Simulation summary

The reaction Si-Si + H2O → Si-OH + H-Si of one molecule with one Si-Si bond in a-SiOₓ (x = 1.5, Si44O66 model) (at one 2.42 Å bond picked for a low transition state and for a low product, with the attacked Si bonded to 2 O and 2 Si, and the leaving Si to 2 O and 2 Si at angles of 102°, 111° and 117° to the bond) was studied in r2SCAN on r2SCAN+rVV10 geometries (remark: the same calculation in r2SCAN+rVV10 missed its lab check on reaction energies; the glass is a bond-switching model), where its reaction energy (from the free gas and the empty glass, negative if favourable) equals -1.30 eV.
Within r2SCAN+rVV10//rev-vdW-DF2, the bimolecular step Ti(N(CH3)2)2Cl2(ad) + Al(CH3)2(ad) → Ti(N(CH3)2)2Cl(ad) + Al(CH3)2Cl(ad) on the Al-terminated γ-TiAl(110) slab (remark: this method puts whole depositions too far uphill; the slab's lower magnetic state isn't used) is found to have a reaction energy (each species adsorbed separately) of -0.20 eV.